{"compound": "Al4BSbAs4", "space_group": "Imm2, no. 44", "method": "LDA", "remark": "doubtful: it includes the strain energy of another functional's geometry", "formation energy [eV per atom]": -0.25}